First-principles data

Formula  Space group  Theory  Result
In7Cr9S24  Cm  r²SCAN  net spin moment 0.00 μ_B/atom
BaMoO6Sb  P312  r2SCAN+U  shear modulus of elasticity 36.7 GPa; elastic modulus 97.0 GPa; transverse contraction ratio 0.32; crystallographic density Dx 5.32 g/cm³; bulk modulus under hydrostatic loading 78.1 GPa; universal anisotropic index 2.0